{"compound": "4H-SiC", "space_group": "P63mc", "system": "Co on C's site, 4H polytype, quasi-cubic (k) C site, charge +1, Co relaxed off the site, like an interstitial beside a vacancy, no free-carrier scattering, averaged over directions", "method": "r²SCAN + T-matrix and Boltzmann transport", "remark": "this method missed its lab check on dopants that give free carriers; the defect's scattering is probably a little low; rough, as it's largely extrapolated to long waves", "lattice thermal conductivity κ_L (300 K, 1e21 defects/cm³) [W m-1 K-1]": 47.4}
{"compound": "BN", "space_group": "F-43m", "system": "P on B's site, neutral, 1e20 defects/cm³", "method": "HSE06 (partly with r²SCAN force constants) + T-matrix and Boltzmann transport", "remark": "the same calculation in r2SCAN missed its lab check; from a small supercell, whose images affect the defect strongly", "phonon thermal conductivity at 300 K with mean free paths limited to 20 nm by boundary scattering [W m-1 K-1]": 54.9, "phonon thermal conductivity at 300 K with mean free paths limited to 100 nm by boundary scattering [W m-1 K-1]": 127, "phonon thermal conductivity at 300 K with mean free paths limited to 1000 nm by boundary scattering [W m-1 K-1]": 230}
{"compound": "cubic diamond (carbon)", "system": "N in an interstitial position (N(i)), neutral charge state, 1 unpaired electron, defect concentration 1 × 10²⁰ cm⁻³", "method": "HSE06 (partly with r²SCAN force constants) + T-matrix and Boltzmann transport", "remark": "the same calculation in r2SCAN missed its lab check; leaves out scattering by the defect's spin or reorientation; from a small supercell, whose images affect the defect strongly", "phonon thermal conductivity at 300 K with mean free paths limited to 20 nm by boundary scattering [W m-1 K-1]": 65.3, "phonon thermal conductivity at 300 K with mean free paths limited to 100 nm by boundary scattering [W m-1 K-1]": 185, "phonon thermal conductivity at 300 K with mean free paths limited to 1000 nm by boundary scattering [W m-1 K-1]": 418}
{"compound": "aluminum nitride", "system": "Cl dopant on a N site (ClN), defects of charge +2 at 1×10²⁰ cm⁻³, no scattering by free electrons or holes, mean over crystal directions", "method": "HSE06 (partly with r²SCAN force constants) + T-matrix and Boltzmann transport", "remark": "the same calculation in r2SCAN missed its lab check on dopants that give free carriers", "lattice thermal conductivity κ_L at 300 K in the mass-only approximation for defect scattering [W m-1 K-1]": 269}
{"compound": "indium gallium zinc oxide", "space_group": "R3m", "system": "Sb dopant on a Zn site (SbZn), ordered host, defect charge +3, defect density 1E20/cm³, carrier scattering of phonons omitted, direction-averaged", "method": "HSE06 (partly with r²SCAN force constants) + T-matrix and Boltzmann transport", "remark": "the same calculation in r2SCAN missed its lab check on dopants that give free carriers; the real, disordered material conducts heat much less well", "lattice thermal conductivity κ_L at 300 K in the mass-only approximation for defect scattering [W m-1 K-1]": 22.7}
{"compound": "baddeleyite-type hafnium oxide", "system": "Si dopant on a Hf site (SiHf), q = -2, w/o free-carrier scattering, directional avg.", "method": "HSE06 (partly with r²SCAN force constants) + T-matrix and Boltzmann transport", "remark": "the same calculation in r2SCAN missed its lab check on dopants that give free carriers; the defect's scattering is probably a little low; the host's anharmonic force constants fit less well than usual", "lattice heat conductivity for 1 × 10¹⁷ defects per cubic centimetre at 300 K [W m-1 K-1]": 13.1, "phonon thermal conductivity at 300 K and a defect density of 1 × 10¹⁸ cm⁻³ [W m-1 K-1]": 13.0, "k_L (300 K, defect conc. 1e19 cm⁻³) [W m-1 K-1]": 12.7, "k_ph (300 K, defect conc. 1e20 cm⁻³) [W m-1 K-1]": 10.7, "lattice thermal conductivity κ_L (300 K, 1e21 defects/cm³) [W m-1 K-1]": 5.62}
{"compound": "gallium nitride", "system": "Si dopant on a N site (SiN), defects of charge -1 at 1×10²⁰ cm⁻³, no scattering by free electrons or holes, mean over crystal directions", "method": "r²SCAN + T-matrix and Boltzmann transport", "remark": "this method missed its lab check on dopants that give free carriers; the defect's scattering is probably a little low; the change in the bonds probably reaches beyond the atoms calculated", "phonon thermal conductivity at 300 K with mean free paths limited to 20 nm by boundary scattering [W m-1 K-1]": 16.0, "phonon thermal conductivity at 300 K with mean free paths limited to 100 nm by boundary scattering [W m-1 K-1]": 35.7, "phonon thermal conductivity at 300 K with mean free paths limited to 1000 nm by boundary scattering [W m-1 K-1]": 72.0}
{"compound": "bixbyite In2O3", "space_group": "Ia-3", "system": "K on In's site, S6-symmetric In site, charge -2, no free-carrier scattering, 1e20 defects/cm³", "method": "r²SCAN + T-matrix and Boltzmann transport", "remark": "this method missed its lab check on dopants that give free carriers; rough, as an atom is too loosely held to be harmonic", "lattice thermal conductivity κ_L at 300 K in the mass-only approximation for defect scattering [W m-1 K-1]": 12.9}
{"compound": "indium phosphide", "system": "C dopant on a P site (CP), q = -1, defect density 1×10²⁰ cm⁻³, without phonon-carrier scattering", "method": "HSE06 (partly with r²SCAN force constants) + T-matrix and Boltzmann transport", "remark": "the same calculation in r2SCAN missed its lab check on dopants that give free carriers; the defect's scattering is probably a little low", "phonon thermal conductivity at 300 K with mean free paths limited to 20 nm by boundary scattering [W m-1 K-1]": 4.20, "phonon thermal conductivity at 300 K with mean free paths limited to 100 nm by boundary scattering [W m-1 K-1]": 10.5, "phonon thermal conductivity at 300 K with mean free paths limited to 1000 nm by boundary scattering [W m-1 K-1]": 25.5}
{"compound": "α-gallium oxide", "system": "As dopant on an O site (AsO), q = -1, w/o free-carrier scattering, directional avg.", "method": "PBEsol (partly with r²SCAN force constants) + T-matrix and Boltzmann transport", "remark": "the same calculation in r2SCAN missed its lab check on dopants that give free carriers; the defect's scattering is probably a little low", "lattice heat conductivity for 1 × 10¹⁷ defects per cubic centimetre at 300 K [W m-1 K-1]": 15.2, "phonon thermal conductivity at 300 K and a defect density of 1 × 10¹⁸ cm⁻³ [W m-1 K-1]": 15.2, "k_L (300 K, defect conc. 1e19 cm⁻³) [W m-1 K-1]": 14.4, "k_ph (300 K, defect conc. 1e20 cm⁻³) [W m-1 K-1]": 10.7, "lattice thermal conductivity κ_L (300 K, 1e21 defects/cm³) [W m-1 K-1]": 5.28}
{"compound": "β-silicon nitride", "space_group": "P63/m", "system": "As dopant on a N site (AsN), site N 6h, q=+2, As off-site (interstitial + vacancy type), no ph-e scattering, N_def = 1e20 cm^-3, directional avg.", "method": "PBEsol (partly with r²SCAN force constants) + T-matrix and Boltzmann transport", "remark": "the same calculation in r2SCAN missed its lab check on dopants that give free carriers; this method makes the pure crystal's conductivity far too high", "lattice thermal conductivity κ_L at 300 K in the mass-only approximation for defect scattering [W m-1 K-1]": 84.0}